{"compound": "Co4N", "space_group": "Pm-3m", "system": "-2% uniaxial strain along [111]", "method": "PET-OMat-S (machine-learned potential)", "elastic strain energy [meV per atom]": 2.953, "uniaxial stress (+ tensile, − compressive) [GPa]": -4.501}
{"compound": "NaLiS", "space_group": "P4/nmm", "method": "r2SCAN+D3(BJ)", "remark": "doubtful: it includes the strain energy of another functional's geometry", "formation enthalpy [eV/atom]": -1.48}
{"compound": "Hf2TiRu3Fe3Ge3", "space_group": "Imm2", "method": "GGA-PBEsol", "S-wave velocity of the polycrystalline material [km s⁻¹]": 3.091, "Debye temperature Θ_D from the average sound velocity [K]": 431.1}
{"compound": "sphalerite-type cadmium telluride", "system": "+2% axial strain in the [001] direction", "method": "Stillinger-Weber (force field)", "elastic strain energy [meV per atom]": 1.381, "uniaxial stress (+ tensile, − compressive) [GPa]": 0.649}
{"compound": "Hf2TaSe3Te3", "space_group": "P3m1", "system": "under biaxial strain of -1.5% in the (0001) plane", "method": "r2SCAN+D3(BJ)", "strain component in the direction normal to (0001) [%]": 0.680}
{"compound": "K2NaLiCu4Se4", "space_group": "C2/m", "method": "GGA-PBEsol", "formation enthalpy [eV/atom]": -0.63}
{"compound": "MgHgSe2", "space_group": "P3m1", "system": "on the lattice of MgHgS2", "method": "DD-RSH-CAM", "computed min. direct gap [eV]": 1.696}
{"compound": "Mg2Al2S2Se3", "space_group": "P-3m1", "method": "r2SCAN+D3(BJ)", "formation enthalpy [eV/atom]": -1.36}